| crystal | theory | remark | total dielectric constant (electronic + ionic) |
|---|---|---|---|
| 55Ta2O5-45HfO2 glass (mol%) | DFT-r2SCAN | a learned potential made the glass | 19.501 |
| 29.9Ta2O5-46.8SiO2-23.4HfO2 glass (mol%) | DFT-r2SCAN | a learned potential made the glass | 10.555 |
| As21Ge17Te62 glass | DFT-r2SCAN | a learned potential made the glass | 22.744 |
| 78ZnO-13ZrO2-9GeO2 glass (mol%) | DFT-r2SCAN | a learned potential made the glass | 14.883 |